Calculated properties

At the r²SCAN+rVV10 level, K6 Se10 Y1 Zr4(0001) surface (R3m) shows a surface energy of 0.3 J/m².
At the r²SCAN+rVV10 level, the (0001) surface of W2TeSe3 (R3m) shows a surface energy of 0.2 J/m².
At the LDA level, B1 N1 O3 Pt1 Sr4(111) surface (P4/nmm) shows a surface energy of 0.8 J/m².
According to r²SCAN+rVV10, Cl3 Tl1 V1(21-30) surface (P63/mmc) has a surface energy of 0.2 J/m².
At the r²SCAN+U+rVV10 level, Li2 Mo2 O7(11-1) surface (C2/c) shows a surface energy of 0.4 J/m².
At the r²SCAN+U level, tetragonal spinel CuCr2O4(211) surface (remark: may be polar) shows a surface energy of 1.6 J/m².
According to r2SCAN, Ba1 O7 Ti3(100) surface (C2/c) has a surface energy of 1.0 J/m².
At the r2SCAN level, the (120) surface of orthorhombic ZnSiN2 (Pna21) shows a surface energy of 2.2 J/m².